First-principles data

Q: What does DD-PBE0 on HSE06 geometries give for the O-Sc pair (O_C–Sc_Si) in 4H-silicon carbide (space group P63mc) (4H polytype, charge 0, spin 1/2, on the hexagonal site of C and the quasi-cubic site of Si, about C1 symmetry, nucleus: C with 4 Si at 1.86 to 1.89 Å, 1.86 Å from the atom with the most spin, the lower in isotropic coupling's size of 2 such)?
A: The isotropic ¹³C hyperfine coupling a is 19.6 MHz, the axial ¹³C hyperfine coupling b (A∥ = a + 2b) is 5.23 MHz and the net spin on the atom (in its Voronoi cell) is 0.058 electrons.